Simulation summary

ordered Ga0.8Al0.2P (space group R3m) was studied in PET-MAD-S 1.6+D3(BJ) (machine-learned potential), where its lowest optical phonon at the zone centre (negative if imaginary) equals 56.42 cm⁻¹. Within PBEsol, the (100) surface plane of LiRbS (space group P4/nmm) (13.1 Å thick layer) is found to have a calculated band gap of 2.31 eV. The (001) surface of rock-salt KCl (space group Fm-3m) (15.6 Å film) was studied in PBE0@PBE, where its calculated band gap equals 7.05 eV. As measured, bulk KCl (Fm-3m) has a band gap of 8.69 eV (ambient conditions). Within PBEsol+D3, BiSbSe3 (space group R3m) (remark: without LO-TO splitting) is found to have a top optical phonon of 200 cm-1. A substitutional Re dopant in body-centered cubic Mo (6.25% Re substitution) was studied in PBE, where its density of states within about 0.4 eV of the Fermi level equals 0.700 states/eV per atom. Within PBE, a neutral N vacancy (next to 3 Ge and 1 Hf) in Hf3Ge3N8 (space group Imm2) (28-atom cell) is found to have a calculated gap between filled and empty levels of 0.000 eV. Within PBEsol, the (100) surface plane of ordered Zr0.5Ti0.5O2 (space group I-4m2) (3.9 Å thick layer) is found to have an electron affinity of 3.62 eV. Within LDA (VWN), the (110) surface plane of L10 PtFe (7.6 Å thick layer) (remark: doubtful: it includes the strain energy of another functional's geometry) is found to have a surface energy of 2.79 J/m2. The (11-20) surface plane of CuPt-ordered In0.5Al0.5P (space group R3m) (6.0 Å thick layer) was studied in HSE06@PBE, where its electron affinity equals 4.66 eV. Within PBE, the (100) surface plane of NbTiP2 (space group Imm2) (6.6 Å thick layer) is found to have a density of states within about 0.2 eV of the Fermi level of 0.994 states/eV per atom. A two-dimensional crystal of WMo2Se3Te3 was studied in Stillinger-Weber (force field) (remark: doubtful: the cell and its end members may not have kept one structure), where its energy of mixing from WSeTe and MoSeTe as such sheets equals -0.009 meV/atom. Within r²SCAN+SOC, MoW2Si6 (space group Fmmm) is found to have a density of states within about 0.4 eV of the Fermi level of 0.104 states/eV per atom. A neutral Zr vacancy defect (site 2 of 3) in ZrSiC2 (space group P3m1) (supercell size: 36 atoms) was studied in PBEsol (remark: doubtful), where its net spin moment of the cell equals 0.463 μB and its largest spin moment on one atom equals 0.097 μB. Within LDA, the (11-20) surface plane of SnGeSi4 (space group P3m1) (6.1 Å slab, dangling bonds saturated with H) is found to have an ionization energy of 4.91 eV. Within LDA, a neutral Ag interstitial in BiAgS2 (space group R-3m) (vs. pure elements, 28 atoms/cell) is found to have a defect formation energy of 1.89 eV. A two-dimensional crystal of 4H-SnS2 (space group P63mc) (1 ML) was studied in PBEsol+D3(BJ), where its cleavage energy equals 0.51 J/m2.